Q: What does DFT-r2SCAN give for N vacancy close to the Si(001)/Si4O5N2 interface (at a depth of 1.7 Å in amorphous Si4O5N2 from interface 1, 3-fold coordinated by Si) (remark: one site in one model; the carrier is trapped on other atoms nearby; its rebonding leaves an atom further out short of a bond; the same calculation in HSE06 missed its lab check)?
A: The transition level above valence band of Si (+1/0) is 0.35 eV.

Task: estimate the G0W0@ωB97X-D3(BJ)//ωB97X-D3(BJ) result for gaseous Ir(thd)(CO)2 (name: dicarbonyl(2,2,6,6-tetramethyl-3,5-heptanedionato)iridium) (remark: not checked against measurements).
Answer: binding energy of occupied level 1 (counted from the highest, with levels of like energy grouped) 8.1 eV, binding energy of occupied level 2 (counted from the highest, with levels of like energy grouped) 8.5 eV, binding energy of occupied level 3 (counted from the highest, with levels of like energy grouped) 8.9 eV, binding energy of occupied level 4 (counted from the highest, with levels of like energy grouped) 9.6 eV, binding energy of occupied level 5 (counted from the highest, with levels of like energy grouped) 9.6 eV and binding energy of occupied level 6 (counted from the highest, with levels of like energy grouped) 10.1 eV

Task: estimate the DD-r²SCAN result for an interstitial hydrogen atom next to niobium substituting for hafnium (H_i–Nb_Hf) in monoclinic hafnium dioxide in #14 (overall spin moment 1 μB when the defect charge is +1, 0 μB when it is 0, metastable arrangement when it is +1).
Answer: transition level above valence band (+1/0) 4.02 eV and transition level below conduction band (+1/0) 2.56 eV

Task: estimate the DFT-r2SCAN result for a Ga atom (bonded to 4 O; 3.88 Å from the defect) at interstitial H (charge -1; as H on metal; nearest metals In at 1.9 Å, In at 2.1 Å, Ga at 2.8 Å, In at 3.0 Å and Ga at 3.0 Å) in amorphous In-Ga-Zn oxide (In:Ga:Zn = 1:4:1) (remark: such values missed their lab check; a learned potential made the glass; usually not the lowest form at this charge).
Answer: quadrupole coupling C_Q of ⁷¹Ga 24.5 MHz and field-gradient asymmetry η 0.27

Task: estimate the DFT-r2SCAN result for Fe interstitial at the vacancy-type Frank partial in elemental silicon in #227 (Burgers vector 1/3⟨111⟩, line along ⟨110⟩, fault plane (111), core structure: 5/7 ring, with every atom fourfold, one defect per 15.4 Å of line) (remark: this method missed its lab check).
Answer: binding energy to the dislocation (positive if they attract, Fermi level 0.15 eV above the valence band) 0.59 eV and binding energy to the dislocation (positive if they attract, Fermi level 0.54 eV above the valence band) 0.59 eV

Task: estimate the detailed balance with unit sticking on rev-vdW-DF2 result for CH2CHCHCO on Al/Ru-terminated RuAl(110) (remark: this method missed its lab check on binding energies).
Answer: log10 of the desorption rate constant in s⁻¹ (200 °C) -10.3, log10 of the desorption rate constant in s⁻¹ (300 °C) -5.1 and log10 of the desorption rate constant in s⁻¹ (400 °C) -1.4

Task: estimate the r²SCAN+rVV10 result for the reaction Si-N-H* + AlCl3 → Si-N-AlCl2* + HCl (next cycle's ligand exchange; following N-H* + SiCl4 → N-SiCl3* + HCl and then N-SiCl3* + NH3 → N-SiCl2(NH2)* + HCl and then N-SiCl2(NH2)* + NH3 → N-SiCl(NH2)2* + HCl and then N-SiCl(NH2)2* + NH3 → N-Si(NH2)3* + HCl; the grafted Si is bonded to one NH of the surface) on β-Si3N4(0001) terminated with 6.0 NH2 and 6.0 NH groups per nm² (1.50 nm² surface cell).
Answer: highest occupied level of the slab (after the step, with any gaseous product gone, relative to vacuum) -5.34 eV, lowest unoccupied level of the slab (after the step, with any gaseous product gone, relative to vacuum) -1.23 eV and change in the cell's outward dipole (after the step, with any gaseous product gone, from the surface before the step) -0.84 e Å

Task: estimate the HSE06 on r²SCAN geometries result for a Zn atom (bonded to 5 O; 2.92 Å from the defect) at interstitial H (charge +1; as a hydroxyl; nearest metals Zn at 2.4 Å, In at 2.6 Å, In at 2.7 Å, Zn at 2.9 Å and Zn at 3.0 Å) in amorphous In-Ga-Zn-O (In:Ga:Zn = 1:1:2) (remark: such values missed their lab check; a learned potential made the glass; the sign means little, as η is near 1).
Answer: quadrupole coupling C_Q of ⁶⁷Zn -17.9 MHz

Task: estimate the rev-vdW-DF2 result for outward diffusion of S at the Al-terminated γ-TiAl(110) surface (indices of the four-atom cell, 1.5 S atoms/nm², from its most stable site up to 2.15 Å deep to that on the surface) (remark: not checked against measurements; metastable, as a structure with a displaced host atom lies lower; the saddle leads to a state with a displaced host atom).
Answer: overall barrier (without zero-point energy) 0.79 eV, zero-point correction to the barrier -0.03 eV and rate prefactor (300 °C) 9.6e+12 s⁻¹

Q: What does HSE06 on r²SCAN geometries give for a Zn atom (bonded to 4 O; 3.81 Å from the defect) at an O vacancy (charge 0; the missing O was bonded to 4 Zn; nearest metals Zn at 1.6 Å, Zn at 1.7 Å, Zn at 1.8 Å, Zn at 1.8 Å and Ga at 3.5 Å) in amorphous In-Ga-Zn-O (In:Ga:Zn = 1:1:4) (remark: such values missed their lab check; a learned potential made the glass)?
A: The quadrupole coupling C_Q of ⁶⁷Zn is -31.1 MHz.

Q: What does DFT-HSE06 give for gold substituting for aluminum (Au_Al) in sapphire (aluminium oxide) (charge -1, spin 1/2, about C1 symmetry, nucleus: O with 3 Al at 1.82 to 1.95 Å and 1 Au at 2.28 Å, 2.28 Å from the atom with the most spin)?
A: The principal ¹⁷O hyperfine value (smallest in size) is -31.9 MHz, the principal ¹⁷O hyperfine value (middle in size) is -32.0 MHz, the principal ¹⁷O hyperfine value (largest in size) is -81.9 MHz and the core-polarization part of the isotropic ¹⁷O hyperfine coupling is 13.3 MHz.

Task: estimate the PBEsol + harmonic transition-state theory on rescaled r²SCAN geometries and vibrations result for helium diffusing interstitially in purple gold in #225 (kick-out of Al by He en route, 1 bar He, infinite dilution, compound formation suppressed) (remark: not checked against measurements).
Answer: log10 of the permeability in atoms/(m s) (100 °C) -28.2, log10 of the permeability in atoms/(m s) (400 °C) -8.1 and log10 of the permeability in atoms/(m s) (800 °C) 1.2

Q: What does DFT-HSE06 give for an interstitial H atom near the interface of SiO2 with GaN(1-100) (3.3 Å inside a-SiO2 from interface 1, coordinated by 1 O (q = +1) or 1 Si (q = -1)) (remark: one site in one model; its depth differs with its charge; this method missed its lab check)?
A: The effective correlation energy U (charge 0) is -3.12 eV.

Q: What does DFT-PBEsol give for the band of the antisymmetric Mo-F stretch of F bonded to Mo (the higher in wavenumber of 2 such; one mode per cell) at the reacting site after the step MoF6 → MoF5* + F* on pristine Ir(111) (1.0 nm² supercell) (remark: such values missed their lab check in r2SCAN+rVV10; the product may have lower forms)?
A: The harmonic wavenumber is 705 cm-1.

Q: What does DFT-r2SCAN give for diffusion of the pair of substitutional S and a vacancy on Ru sites along the coincidence interface of RuAl(110) with Ta-terminated WC-type TaN(0001) (matched at 6:10 surface cells, rotated by 24.7°, TaN strained by 1.6% and -0.5%) (remark: this method missed its lab check; an idealized interface)?
A: The migration barrier (along [001]) is 3.84 eV and the migration barrier (along [1-10]) is 3.84 eV.

Q: What does LAK on r²SCAN geometries give for a Ga atom (bonded to 4 O; 3.75 Å from the defect) at interstitial H (charge -1; as a hydroxyl; nearest metals Ga at 2.5 Å, In at 2.7 Å, Ga at 2.7 Å, Ga at 2.9 Å and Ga at 2.9 Å) in amorphous oxide of In and Ga in the atomic ratio 1:5 (remark: such values missed their lab check; a learned potential made the glass; metals trap two of the electrons, and in HSE06 such forms are almost never as stable as charge +1)?
A: The quadrupole coupling C_Q of ⁷¹Ga is -15.0 MHz.

Q: What does HSE06-D3(BJ)//r²SCAN+rVV10 give for the etch step (*Ge)GeCl3 + H2O(g) → *GeH + GeCl3(OH)(g) (H2O breaking the last Ge-Ge back bond) on H-terminated Ge(111) (one H per surface Ge atom) (1.25 nm² supercell) (remark: its k-points omit Γ, so the gap may be too wide)?
A: The lowest unoccupied level of the slab (after the step, with any gaseous product gone, relative to vacuum) is -3.05 eV.

Task: estimate the harmonic transition-state theory on optB88-vdW//rev-vdW-DF2 result for the dissociation of adsorbed CH3OH into adsorbed CH2OH and H on O-precovered Rh(111) (11.9 O atoms per nm²) (1.01 nm² surface supercell) (remark: the same calculation in rev-vdW-DF2 missed its lab check on clean surfaces' barriers; the barrier may be too high, as the path starts above the reactants' lowest state).
Answer: log10 of the forward rate constant in s⁻¹ (200 °C) 1.8, log10 of the forward rate constant in s⁻¹ (300 °C) 3.8 and log10 of the forward rate constant in s⁻¹ (400 °C) 5.2

Q: What does G0W0@ωB97X-D3(BJ)//ωB97X-D3(BJ) give for gaseous WCl5(OtBu) (name: (tert-butoxo)pentachlorotungsten) (remark: not checked against measurements)?
A: The binding energy of occupied level 7 (counted from the highest, with levels of like energy grouped) is 13.3 eV, the binding energy of occupied level 8 (counted from the highest, with levels of like energy grouped) is 13.8 eV, the binding energy of occupied level 9 (counted from the highest, with levels of like energy grouped) is 14.1 eV, the binding energy of occupied level 10 (counted from the highest, with levels of like energy grouped) is 14.5 eV, the binding energy of occupied level 11 (counted from the highest, with levels of like energy grouped) is 14.7 eV and the binding energy of occupied level 12 (counted from the highest, with levels of like energy grouped) is 14.8 eV.

Q: What does LDA on r²SCAN+rVV10 geometries give for a short-circuited W(110)/Hf0.5Zr0.5O2(001)/W(110) capacitor with a polar Pca2_1 film (8 cation planes thick, ordered alloy, bcc W strained to fit the film, single domain, polarization counted from cubic fluorite, with Ga in place of all the outermost cations and 1/2 O removed for each outermost cation at its top interface, at the top electrode) (remark: the same calculation in r2SCAN+rVV10 missed its lab check; an interface reacted; includes any change in the interface's bonding)?
A: The change in the electron barrier on polarization switching (pointing away from the electrode minus toward it) is 0.92 eV.

Q: What does HSE06-D3(BJ)//r²SCAN+rVV10 give for the reaction SiHCl* → SiH* + Cl* (decomposition of an adsorbed fragment; the group's Cl moves to a surface Ge atom that is two bonds from its site) bridging the two atoms of one dimer (Ge and Ge) on otherwise clean Si(001)-2×1, with its top layer of Ge (2.36 nm² cell) (remark: its k-points omit Γ, so the gap may be too wide)?
A: The calculated gap of the thin slab with its surface states (before the step) is 1.07 eV, the highest occupied level of the slab (before the step, relative to vacuum) is -5.27 eV and the lowest unoccupied level of the slab (before the step, relative to vacuum) is -4.20 eV.

Task: estimate the optB88-vdW//rev-vdW-DF2 result for SiH2N(C(CH3)(NCH3))(CH3)(ads) → Me-amd(ads) + SiH2(ads) on NiSi(010) with Ni/Si termination (axes b < a < c) (Me-amd: N,N'-dimethylacetamidinate) (remark: the same calculation in rev-vdW-DF2 missed its lab check).
Answer: activation barrier from the adsorbed reactant 0.47 eV

Q: What does HSE06 at r²SCAN's lattice give for nitrogen substituting for oxygen next to nitrogen substituting for oxygen (N_O–N_O) in wurtzite zinc(II) oxide in #186 (charge -1, Cs symmetry, local vibrational mode: the 2nd highest of 3, shared by the defect's N and N) (remark: its lab check passed, but had no case like this; may lie within the host's longitudinal optical band)?
A: The harmonic wavenumber is 608 cm-1.

Q: What does HSE06 on r²SCAN geometries give for a Zn atom (neighbours O at 1.92, 1.94, 1.95 and 1.98 Å; nearest metal Zn at 2.90 Å; 4.97 Å from the defect) at an O vacancy holding one H (charge 0; as H on metal; the missing O was bonded to 1 Ga and 2 Zn; nearest metals Zn at 1.6 Å, Ga at 1.9 Å, Zn at 1.9 Å, Zn at 3.1 Å and Zn at 3.5 Å) in amorphous oxide of Ga and Zn in the atomic ratio 1:5 (remark: not checked against measurements; a learned potential made the glass; it may ionize in a larger cell; the isotropic part lacks core polarization; this form is never the stable one in HSE06)?
A: The isotropic ⁶⁷Zn hyperfine coupling is 14.3 MHz, the principal ⁶⁷Zn hyperfine value (smallest in size) is 13.1 MHz, the principal ⁶⁷Zn hyperfine value (middle in size) is 13.6 MHz and the principal ⁶⁷Zn hyperfine value (largest in size) is 16.2 MHz.